## Sn$_{3}$Ge$_{3}$Si$_{4}$ [R3m], substitutional phosphorus impurity at the silicon site (site 1 of 4), 8.33% P doping
GGA-PBE results
remark: doubtful
density of states within about 0.4 eV of the Fermi level: 0.153 states/eV per atom

## hcp Zn [P63/mmc]
WC results
density of states within about 0.4 eV of the Fermi level: 0.234 states/eV per atom

## NbWSSe$_{3}$ [P3m1], substitutional iodine impurity at the selenium site (site 1 of 3), 1 out of 12
optB88-vdW results
density of states within about 0.4 eV of the Fermi level: 0.312 states/eV per atom

## MgAl$_{3}$B$_{8}$ [P6/mmm], neutral missing aluminum atom (site 2 of 2), 48-site supercell
GGA-PBE results
density of states within about 0.4 eV of the Fermi level: 0.112 states/eV per atom

## Sn$_{2}$Ge$_{3}$Si$_{7}$ [P3m1], neutral missing germanium atom (site 2 of 3), 36-site supercell
r2SCAN+rVV10 results
density of states within about 0.4 eV of the Fermi level: 0.204 states/eV per atom

## Sn$_{2}$GeSi [Pmm2], biaxial ε$_{∥}$ = +0.5% on (001) ≡ {001}_tet
optB88-vdW results
density of states within about 0.4 eV of the Fermi level: 0.116 states/eV per atom

## rutile-type CrO$_{2}$, substitutional iron impurity at the chromium site, 12.5% Fe doping
GGA-PBEsol results
density of states within about 0.4 eV of the Fermi level: 0.477 states/eV per atom
spin polarisation near the Fermi level: 32.64 %
net spin moment of the cell: 14.96 μB
largest spin moment on one atom: 2.018 μB

## TaNb$_{3}$N$_{4}$ [Cm], neutral missing nitrogen atom (next to 4 Nb and 2 Ta), 24-site supercell
LDA results
density of states within about 0.4 eV of the Fermi level: 0.280 states/eV per atom